Computed values

the NbNi₄P₂ (001) surface (P4₂/mnm, No. 136) (5.3-Å-thick slab) was studied in HSE06, where its calculated electronic band gap equals 0.00 eV.